PBE+D4 gives defect stannite zinc indium selenide a ΔE relative to I$\bar{4}$ of 3.28 meV/atom.

PBE predicts that copper zinc tin sulfide (I$\bar{4}$2m, tetragonal) has a ΔE relative to I$\bar{4}$ of 2.86 meV/atom.

MACE-MPA-0 (machine-learned potential) gives aluminium phosphate (P2$_1$, monoclinic) a ΔE relative to I$\bar{4}$ of 1.89 meV/atom.

PBE+D3 gives LiH$_2$N (Pccn, orthorhombic) a ΔE relative to I$\bar{4}$ of 18.63 meV/atom.